First-principles data

Ti-Nb compound TiNb11 [Immm]
functional: MACE-MPA-0 (machine-learned potential)
formation energy: 0.00 eV/atom

YTaN2 [P3m1], P3m1 order with 12% unlike pairs
functional: SCAN+rVV10
remark: doubtful: it includes the strain energy of another functional's geometry
formation energy: -1.43 eV/atom

Pt2S4Se2W [P3m1]
functional: SevenNet-0 (machine-learned potential)
remark: doubtful: it includes the strain energy of another functional's geometry
formation energy: -0.41 eV/atom

Al3B2Sb5 [I-4m2]
functional: PBEsol
formation energy: 0.23 eV/atom

Ru-Rh-Ni-Ti compound Ru2RhNi2Ti5 [R-3m]
functional: r2SCAN-L
remark: doubtful: it includes the strain energy of another functional's geometry
formation energy: -0.58 eV/atom

Y-Ag-Hg compound Y4Ag3Hg [P4/mmm]
functional: r²SCAN
formation energy: -0.42 eV/atom

Ag2C2O6Sr [P-3]
functional: rev-vdW-DF2
formation energy: -1.49 eV/atom

Cs2TeCl4I2 [I4/m]
functional: PET-OMat-S (machine-learned potential)
formation energy: -1.33 eV/atom

Au-Cu-Sn compound Au2Cu4Sn3 [C2/m]
functional: r²SCAN
remark: doubtful: it includes the strain energy of another functional's geometry
formation energy: 0.02 eV/atom

TiVPtS6 (titanium vanadium platinum sulfide) [Cm]
functional: r2SCAN+rVV10
remark: doubtful: it includes the strain energy of another functional's geometry
formation energy: -1.01 eV/atom

ordered CdS0.5Se0.5 [R3m]
functional: rVV10
formation energy: -0.47 eV/atom

Ge2Hf2PTiZr3 [Amm2], Amm2 ordered phase, 33% dissimilar pairs
functional: MACE-MPA-0 (machine-learned potential)
formation energy: -0.86 eV/atom

ordered MoSe0.5Te0.25S1.25 [Cm]
functional: optB88-vdW
formation energy: -0.74 eV/atom

Rb2CdSnTe4 (rubidium cadmium tin telluride) [I-42m]
functional: PBEsol
formation energy: -0.61 eV/atom

Y5NiSe4 (yttrium nickel selenide) [I4/m]
functional: r2SCAN+rVV10
formation energy: -1.74 eV/atom

SrNi2P2 (strontium nickel phosphide) [I4/mmm]
functional: PBEsol
formation energy: -0.85 eV/atom

Fe2NiPtSn4Ta4 [I-4]
functional: HSE06
formation energy: -0.14 eV/atom

IrAuF6 (iridium gold fluoride) [R-3]
functional: r²SCAN
remark: doubtful: it includes the strain energy of another functional's geometry
formation energy: -1.37 eV/atom

CoMnF6 [R-3]
functional: RPA@r2SCAN
formation energy: -2.29 eV/atom

Ca2ZnWO6 [R3]
functional: LDA
remark: doubtful: it includes the strain energy of another functional's geometry
formation energy: -2.80 eV/atom

CuZrF6 (copper zirconium fluoride) [I4/m]
functional: r2SCAN+D3(BJ)
formation energy: -3.16 eV/atom

Ta-Ru-Co-Ni compound Ta2RuCo3Ni2 [Cmmm]
functional: vdW-DF-cx
remark: doubtful: it includes the strain energy of another functional's geometry
formation energy: -0.29 eV/atom

NbPt2SSe5 [P3m1]
functional: PET-OMat-S (machine-learned potential)
remark: doubtful: it includes the strain energy of another functional's geometry
formation energy: -0.50 eV/atom

BCuHgTe4Zn [I-4]
functional: HSE06
formation energy: -0.19 eV/atom

Fe-Au-Bi compound FeAuBi4 [P2/m]
functional: SevenNet-l3i5 (machine-learned potential)
formation energy: 0.11 eV/atom

ordered BiGaTe1.5S1.5 [Pm]
functional: LDA
remark: doubtful: it includes the strain energy of another functional's geometry
formation energy: -0.28 eV/atom

NbS5SeSn2 [P3m1]
functional: rev-vdW-DF2
formation energy: -0.65 eV/atom

GeHg2S4 [I-42m]
functional: r²SCAN
formation energy: -0.30 eV/atom

PbCdSn2Te4 (lead cadmium tin telluride) [Imma]
functional: r²SCAN
formation energy: -0.35 eV/atom

V4Cd5O12 (vanadium cadmium oxide) [C2/c]
functional: HSE06
remark: doubtful: it includes the strain energy of another functional's geometry
formation energy: -1.90 eV/atom

Cu-Ru-Fe-Al compound CuRuFeAl [F-43m]
functional: PBEsol
formation energy: -0.05 eV/atom

Sc2Ni2S7 (scandium nickel sulfide) [Fd-3m]
functional: PBEsol
formation energy: -0.99 eV/atom